Q: What does DFT (PBEsol) give for Nb<sub>3</sub>Ru (space group Fm-3m)?
A: The electron-phonon coupling constant λ is 0.272 and the electrons' mean free path at 300 K is 12.43 nm.

Task: estimate the r2SCAN meta-GGA result for TaMoAs<sub>2</sub> (space group Imm2) ((100) plane strained biaxially by +1%).
Answer: electron-phonon coupling constant λ 0.306 and electrons' mean free path at 300 K 7.592 nm

Task: estimate the r2SCAN meta-GGA result for W-phase MgYZn<sub>2</sub>.
Answer: electron-phonon coupling constant λ 0.304 and electrons' mean free path at 300 K 12.12 nm

Task: estimate the DFT (PBEsol) result for ordered Ba<sub>0.5</sub>Sr<sub>0.5</sub>TaO<sub>3</sub> (space group P4/mmm) (shear strain of +3.6% between the [001] and [110] directions).
Answer: electron-phonon coupling constant λ 0.232 and electrons' mean free path at 300 K 16.04 nm